First-principles data

Compound; Case; Theory; Remark; Quadrupole coupling C_Q of ¹⁷O [MHz]
amorphous In-Ga-Zn oxide (In:Ga:Zn = 2:1:3); "O atom (bonded to 1 In, 1 Ga and 2 Zn; 3.03 Å from the defect) at an O vacancy holding two H (charge 0; as two H on metals; the missing O was bonded to 2 In and 2 Zn; nearest metals In at 2.2 Å, In at 2.2 Å, Zn at 2.4 Å, Zn at 3.1 Å and Zn at 3.1 Å)"; LAK on r2SCAN geometries; "such values missed their lab check; a learned potential made the glass"; 2.14
amorphous indium gallium zinc oxide with an atomic ratio of In:Ga:Zn = 1:2:1; O atom (bonded to 1 In and 2 Ga at 1.81 to 2.13 Å), defect-free, quenched sample 7; LAK on r2SCAN geometries; "such values missed their lab check; a learned potential made the glass"; 5.55